Calculated properties

## Al₄PdY₅ (1 1 0) surface (P4/mmm), 7.5-Å-thick slab
PBEsol results
density of states within about 0.2 eV of the Fermi level: 1.076 states/eV per atom

## Mo₂WS₅Te (Cm)
HSE12s results
calculated smallest direct gap: 1.902 eV
hole mass (harmonic mean over directions): 0.787 m_e

## ZrVAt6 (P-31m), neutral Zr interstitial, 24-atom cell
CAM-B3LYP results
largest spin moment on one atom: 2.628 μB

## Au4Al (Cmmm)
HSE06 results
remark: doubtful: it includes the strain energy of another functional's geometry
energy of formation: -0.18 eV/atom

## Sc₃SeS₂ (Immm)
r2SCAN+SOC results
density of states within about 0.4 eV of the Fermi level: 0.546 states/eV per atom

## ordered CoGa₀.₂Al₀.₈ (1 1 0) surface (P4/mmm), 4.0-Å-thick slab
r2SCAN results
mean distance to the nearest neighbour: 2.462 Å
distance between the film's outermost nuclei: 2.977 Å
shortest distance between two atoms: 2.451 Å

## Ir₂TiCaGe (I4̄m2)
PBEsol results
density of states within about 0.4 eV of the Fermi level: 0.677 states/eV per atom

## Sc2Ge2Se5 (Cm), (010) surface, 8.2 Å film
HISS results
calculated smallest direct gap: 2.448 eV

## In₃Lu₃Te₅Se (Cm)
PET-OMAD-S (machine-learned potential) results
shear modulus (Hill average): 15.08 GPa
Young's modulus (Hill average): 38.86 GPa
highest zone-centre vibration of the computed cell: 146.6 cm⁻¹
energy of mixing from LuInSe2 and LuInTe2 in the R3m structure: -0.217 meV/atom
Poisson's ratio (Hill average): 0.288
longitudinal speed of sound in a polycrystal: 2.637 km/s

## Ni3Si (Pm-3m), In substituting for Ni, 1 in 24
PBEsol results
density of states within about 0.4 eV of the Fermi level: 0.502 states/eV per atom

## Hg₂Rb₄O (C2/m)
r2SCAN+D3(BJ)-ATM results
density of states within about 0.2 eV of the Fermi level: 0.339 states/eV per atom

## ZrMo4 (I4/m), (100) surface, 14.3 Å film
PBEsol results
surface energy: 2.81 J/m2

## WTaSe₄ (Pmma), neutral W on the Se site (next to 2 Ta and 1 W), supercell of 24 atoms
HSE06 results
density of states within about 0.4 eV of the Fermi level: 0.217 states/eV per atom

## CuRb₅Sb₂ (R3̄m), Ba replacing Rb (next to 8 Rb and 6 Sb), 1 out of 20
PBEsol results
lattice constant a: 6.143 Å
lattice constant c: 28.52 Å
mean distance from the doped site to its 14 nearest neighbours: 4.082 Å
change in volume per atom: 0.729 %

## RhPdCu6 (P4/mmm)
r2SCAN+SOC results
density of states within about 0.4 eV of the Fermi level: 0.642 states/eV per atom

## A15 SnV₃, As replacing Sn, 1 out of 8
PBEsol results
substitution energy: -1.56 eV

## SnSiTe3 (P-31m), sheet, 2 layers
r2SCAN+rVV10 results
mean distance to the nearest neighbour: 2.584 Å
height between the outermost atoms: 11.12 Å
mean spacing of the layers: 7.185 Å

## ordered Cd₀.₈Zn₀.₂S₀.₆Se₀.₄ (0 1 0) surface (Cm), 4.1-Å-thick slab
PBEsol results
electron affinity: 3.78 eV

## CuCo₄Ti₅ (1 0 1) surface (P4/mmm), 11.5-Å-thick slab
PBEsol results
surface energy: 2.58 J/m2

## As₂Se₃ (P3̄m1), freestanding sheet, 2 layers thick
rVV10 results
mean electron mass: 0.09 m_e

## Ta2Nb2CN3 (P-3m1), (11-20) surface, 4.6 Å film
PBEsol results
work function: 4.16 eV

## hcp Al (101̄1) surface, 19.6-Å-thick slab
EAM (force field) results
surface energy: 0.90 J/m2
lab value: Al (Fm-3m): mean surface energy 0.98 J/m²

## Al₂S₃ (Cmc2₁)
optB88-vdW results
energy of formation: -1.31 eV/atom
lab value: Al2S3 (P61): formation enthalpy -172.9 kcal/mol, or -1.5 eV/atom (298 K, combustion microbomb calorimetry)

## ordered Mg₀.₂Hg₀.₈Se (1 0 0) surface (I4̄m2), 8.7-Å-thick slab
HSE06 results
ionization energy: 5.98 eV